{"formula": "CrFeCN", "sg": "P3m1", "case": "1 + 1 superlattice", "xc": "DFT-PBE", "remark": "doubtful", "largest spin moment on one atom [μB]": 1.299}
{"formula": "Fe2PtNi", "sg": "P4/mmm, No. 123", "case": "(3,3) superlattice", "xc": "DFT-PBE", "largest spin moment on one atom [μB]": 2.851}
{"formula": "Bi2ScFeO6", "sg": "R3", "case": "1 + 1 superlattice", "xc": "DFT-PBE", "largest spin moment on one atom [μB]": 3.928}
{"formula": "Bi2MnTe4", "case": "ultrathin sheet", "xc": "HSE03", "largest spin moment on one atom [μB]": 4.427}
{"formula": "YLaGd2O6", "sg": "P3m1, No. 156", "case": "(1,1) superlattice", "xc": "RPBE", "largest spin moment on one atom [μB]": 6.947}
{"formula": "Mn2Ni2SeSTe2", "sg": "P3m1", "case": "1 + 1 superlattice", "xc": "HSE03", "remark": "doubtful", "largest spin moment on one atom [μB]": 4.313}
{"formula": "Ru2LaKO6", "sg": "P4/mmm, No. 123", "xc": "PW91", "remark": "doubtful", "largest spin moment on one atom [μB]": 0.138}
{"formula": "CoO2", "case": "sheet, two layers, turned 180°, O over O", "xc": "LDA+U", "largest spin moment on one atom [μB]": 1.074, "binding energy of the two layers [J/m²]": 0.077}